Calculated properties

Within DFT-PBEsol, a neutral Se interstitial in ZnIn2Se4 (I-4) (35-atom cell, from the pure elements) is found to have a formation energy of 1.60 eV.

Within DFT-PBE, a neutral tin antisite on the silicon site (site 1 of 4) in ordered Sn$_{0.125}$Si$_{0.875}$ (P-4m2, #115) (32-atom supercell) is found to have a mean outward shift of the defect site's first shell of neighbours of 0.166 Å and a largest shift of a host atom of 0.182 Å.

Within PET-OMAD-S (machine-learned potential), an ordered Mg$_{0.75}$Cd$_{0.25}$(0001) slab (P6$_{3}$/mmc, #194) (12.7 Å slab) is found to have a surface energy of 0.59 J/m2.

a Ga$_{2}$NAs(11-20) slab (R3m, #160) (5.4 Å slab) was studied in DFT-PBEsol, where its mean distance to the nearest neighbour equals 2.043 Å, its distance between the film's outermost nuclei equals 4.534 Å and its shortest distance between two atoms equals 1.872 Å.